{"compound": "gaseous PBr⁻", "system": "doublet, anion of: phosphorus monobromide", "method": "ωB97X-D3(BJ)", "Hirshfeld charge of the phosphorus atom [e]": -0.64, "Hirshfeld charge of the bromine atom [e]": -0.36, "net Hirshfeld spin population at the P site": 0.91, "net Hirshfeld spin population at the Br site": 0.09}